First-principles data

| crystal | system | theory | remark | stable charge across the gap of monolayer WS2 [e] |
|---|---|---|---|---|
| O-centered Hf₂O dangling bond near the monolayer WS2–amorphous HfO2 interface after H addition | 1.2 Å from interface 1 on the amorphous HfO2 side | HISS | one site in one model; shallow levels aren't counted; a lower structure may be missing | 0.00 |